{"formula": "V-for-Si substitution in the near-interface region of SiO₂ on polar-oriented 4H-SiC", "case": "1.3 Å into the 4H-SiC from interface 2, the C face, (000-1), of 4H-SiC against SiO2, at a site bonded to 4 C", "xc": "DFT-r2SCAN", "remark": "one site in one model; shallow levels aren't counted", "stable charge with the Fermi level at the VBM of 4H-SiC [e]": 1, "stable charge with the Fermi level at the CBM of 4H-SiC [e]": -1}